DFT results

According to DFT-PBEsol, the (10-11) surface of IrCo [P-3m1] (8.8 Å film) has a density of states within about 0.2 eV of the Fermi level of 1.214 states/eV per atom, a spin polarisation near the Fermi level of -12.52 % and a largest spin moment on one atom of 1.893 μB.
According to r2SCAN+D3(BJ), a (101)-oriented surface of tetragonal PbYb [P4/mmm, no. 123] (13.8 Å film) has a density of states within about 0.2 eV of the Fermi level of 0.392 states/eV per atom.
According to BLYP, a (11-20)-oriented surface of trigonal Al3Co [P-3m1, no. 164] (8.4 Å film) has a density of states within about 0.2 eV of the Fermi level of 0.698 states/eV per atom, a spin polarisation near the Fermi level of -18.00 % and a largest spin moment on one atom of 0.817 μB.
According to WC, tetragonal La2NTe [P4/nmm, no. 129] has a density of states within about 0.2 eV of the Fermi level of 0.463 states/eV per atom.
At the MS-PBEl level, a (100)-oriented surface of tetragonal IrUSi3 [I4mm, no. 107] (8.2 Å film) shows a density of states within about 0.2 eV of the Fermi level of 0.928 states/eV per atom, a spin polarisation near the Fermi level of 67.06 % and a largest spin moment on one atom of 2.376 μB.
According to DFT-PBEsol, the (100) surface of GdPt2Ge2 [P4/nmm] (6.4 Å film) has a density of states within about 0.2 eV of the Fermi level of 0.874 states/eV per atom and a largest spin moment on one atom of 6.967 μB.
According to DFT-r2SCAN, a (0001) slab of Sc3YMg3 (about 13 Å thick (on the ordered crystal's own axes)) has a density of states within about 0.2 eV of the Fermi level of 1.511 states/eV per atom.
According to DFT-HSE06, a (11-20) slab of SnTi2N (about 8 Å thick (on the ordered crystal's own axes), with Si for the outermost Sn) has a density of states within about 0.2 eV of the Fermi level of 0.323 states/eV per atom, a spin polarisation near the Fermi level of 1.36 % and a largest spin moment on one atom of 0.456 μB.
At the r2SCAN+SOC level, a (100)-oriented surface of tetragonal Al3ZnPt4 [I4/mmm, no. 139] (4.0 Å film) (remark: doubtful) shows a density of states within about 0.2 eV of the Fermi level of 0.446 states/eV per atom.
At the HISS level, a (11-20)-oriented surface of rhombohedral Cu4Ag2Pt [R3m, no. 160] (4.1 Å film) shows a density of states within about 0.2 eV of the Fermi level of 0.346 states/eV per atom.
According to DFT (LDA), a (10-10)-oriented surface of ReB2-type WB2 (10.1 Å film) has a density of states within about 0.2 eV of the Fermi level of 0.232 states/eV per atom.
According to vdW-DF3-opt1, a (11-20)-oriented surface of rhombohedral GaPdRu2Sc4 [R-3m, no. 166] (11.4 Å film) has a density of states within about 0.2 eV of the Fermi level of 0.656 states/eV per atom.
At the HISS level, a (001)-oriented surface of monoclinic Al3Pt2Sr2 [C2/m, no. 12] (12.9 Å film) (remark: doubtful) shows a density of states within about 0.2 eV of the Fermi level of 0.258 states/eV per atom.
According to DFT-HSE06, a (100)-oriented surface of orthorhombic Pd2SrSb [Pnma, no. 62] (11.6 Å film) has a density of states within about 0.2 eV of the Fermi level of 0.447 states/eV per atom.
According to DFT-HSE06, a (010)-oriented surface of orthorhombic NaO3 [Imm2, no. 44] (16.2 Å film) has a density of states within about 0.2 eV of the Fermi level of 0.216 states/eV per atom.
According to r2SCAN+SOC, the (100) surface of Sr4Sb2N [I4/mmm] (12.6 Å film) has a density of states within about 0.2 eV of the Fermi level of 0.737 states/eV per atom.
At the optB88-vdW level, a (001) slab of Ga2La3Ge4 (about 8 Å thick (on the ordered crystal's own axes), with Zn for the outermost Ga) shows a density of states within about 0.2 eV of the Fermi level of 0.428 states/eV per atom.
At the vdW-DF3-opt2 level, a sheet of GeSeTe [C2/m] (1 layer) shows a density of states within about 0.2 eV of the Fermi level of 0.387 states/eV per atom.
At the DFT (LDA) level, a (110)-oriented surface of monoclinic Ge3Se4 [C2/m, no. 12] (14.3 Å film) shows a density of states within about 0.2 eV of the Fermi level of 0.260 states/eV per atom.
According to rev-vdW-DF2, a (10-10) slab of Sn2InPd2Au (about 12 Å thick (on the ordered crystal's own axes)) has a density of states within about 0.2 eV of the Fermi level of 0.378 states/eV per atom.
According to r2SCAN+D3(BJ), a (110)-oriented surface of cubic ZnCu2Zr [Fm-3m, no. 225] (8.7 Å film) has a density of states within about 0.2 eV of the Fermi level of 0.388 states/eV per atom.
According to WC, the (11-20) surface of Pt2PdNi3 [P3m1] (6.7 Å film) has a density of states within about 0.2 eV of the Fermi level of 1.681 states/eV per atom, a spin polarisation near the Fermi level of -59.64 % and a largest spin moment on one atom of 0.919 μB.
At the DFT-r2SCAN level, monoclinic GaPt3Fe [C2/c, no. 15] shows a density of states within about 0.2 eV of the Fermi level of 0.410 states/eV per atom, a spin polarisation near the Fermi level of -24.81 % and a largest spin moment on one atom of 3.410 μB.
According to DFT-PBEsol, a (10-10)-oriented surface of hexagonal WNiP2 [P6_3/mmc, no. 194] (5.7 Å film) has a density of states within about 0.2 eV of the Fermi level of 0.682 states/eV per atom.